Computed values

crystal  case  theory  lattice constant a [Å]  lattice constant c [Å]  mean distance from the doped site to its 6 nearest neighbours [Å]  change in volume per atom [%]
WC-type NbN  Mo replacing Nb (Mo_Nb), 1 in every 18 substituted  DFT-r2SCAN  2.948  2.872  2.209  -0.458